Compound & Case & Method & Remark & Defect-induced Mo 3d core-level binding-energy shift without final-state effects, for an individual atom 3.7 Å from the defect centre [eV] & Defect-induced Mo 3d core-level binding-energy shift without final-state effects, for an individual atom 3.8 Å from the defect centre [eV] & Defect-induced O 1s core-level binding-energy shift without final-state effects, for an individual atom 4.1 Å from the defect centre [eV] & Defect-induced Mo 3d core-level binding-energy shift without final-state effects, for an individual atom 4.2 Å from the defect centre [eV] \\
\hline
amorphous SiO2 between Mo(110) electrodes with 1.8 more O per nm² & N on O's site (1.5 Å outside the electrode's outer plane; nearest its centre are N at 0.0 Å, Si at 1.7 Å and Mo at 2.1 Å) in a stack & PBEsol on r2SCAN geometries & atoms' shifts narrowly missed their lab check; one small model of the interface; the stack has a lower, rebuilt form & -0.01 & 0.04 & -0.07 & 0.01 \\